First-principles data

Compound	Symmetry	Functional	Result
TaSi3C4	Pm	PBEsol	lattice constant a 6.476 Å; cell length b 2.785 Å; volumetric mass density 4.195 g/cc; mean nearest-neighbour distance 1.814 Å; β angle of the conventional unit cell 112.7 °; shortest center-to-vertex distance in the Ta coordination polyhedron 2.124 Å
Ti3CN2	Immm	MACE-MPA-0 (machine-learned potential)	Hill shear modulus 206.0 GPa; polycrystalline Young's modulus (Hill) 498.1 GPa; Poisson's ratio (Voigt–Reuss–Hill average) 0.209; polycrystalline longitudinal sound velocity 10.32 km s⁻¹; S-wave velocity of the polycrystalline material 6.263 km s⁻¹; elastic-constant Debye temperature T_D 966.9 K